Calculated properties

r²SCAN+rVV10 with HSE06 band edges predicts that an In vacancy defect (v_{In}) in magnesium indium selenide (Mg2In2Se5) (P-3m1) (remark: further charges may be stable) has a (+/-) CTL above the VBM of 0.52 eV, a (+/-) CTL below the CBM of 0.92 eV, a (-/3-) CTL above the VBM of 1.17 eV and a (-/3-) CTL below the CBM of 0.28 eV.
r²SCAN with HSE06 band edges predicts that a N-on-O substitution (N_{O}) in argutite (germanium oxide) has a (+/0) CTL above the VBM of 0.16 eV, a donor ionization energy (+/0) of 3.58 eV, an acceptor ionization energy (0/-) of 2.41 eV and a (0/-) CTL below the CBM of 1.33 eV.